Q: What does r2SCAN with HSE06 band edges give for Ba vacancy in Ba3Ca2Si2N6 in C2/c (site 8f at 0.06 0.24 0.99) (remark: further charges may be stable)?
A: The emission width at 300 K (electron capture at charge -1) is 0.49 eV.

Task: estimate the r2SCAN with HSE06 band edges result for a substitutional Tb impurity at the Cu site in Cu3GaAl2Se6 in C2 (site 2a at 0 0 0) (remark: further charges may be stable).
Answer: emission width at 300 K (hole capture at charge 0) 0.39 eV

Task: estimate the r2SCAN with HSE06 band edges result for Mg vacancy in MgZn3Se4 in P-43m (remark: further charges may be stable).
Answer: emission width at 300 K (electron capture at charge -1) 0.40 eV

Task: estimate the r2SCAN with HSE06 band edges result for Si_Zn in orthorhombic Cu₂ZnSiS₄.
Answer: emission width at 300 K (electron capture at charge +1) 0.41 eV